DFT results

- GeTe (space group R3m), polar rhombohedral structure, [2-1-13] uniaxial tension, remaining stresses fully relaxed: DFT-r2SCAN d(Ge–Te) of the most stretched bond at tensile strain ε = 0% 3.297 angstrom, d(Ge–Te) of the most stretched bond at tensile strain ε = 1% 3.326 angstrom, d(Ge–Te) of the most stretched bond at tensile strain ε = 2.5% 3.373 angstrom, d(Ge–Te) of the most stretched bond at tensile strain ε = 5% 3.456 angstrom, d(Ge–Te) of the most stretched bond at tensile strain ε = 7.5% 3.535 angstrom, d(Ge–Te) of the most stretched bond at tensile strain ε = 8.8% 3.568 angstrom